Mn3HgTe4 (No. 1), +3% [010] uniaxial strain by r²SCAN -> lattice constant a 4.455 Å, lattice constant b 7.618 Å, lattice constant c 7.719 Å, density 5.551 g/cm³, mean distance to the nearest neighbour 2.750 Å, shortest distance from Hg to its first shell of neighbours 2.846 Å
Ga4NP2As (No. 8), +2.4% (001) biaxial strain by r²SCAN -> lattice constant a 12.60 Å, lattice constant b 3.824 Å, lattice constant c 6.375 Å, density 4.745 g/cm³, mean distance to the nearest neighbour 2.193 Å, shortest distance from P to its first shell of neighbours 2.308 Å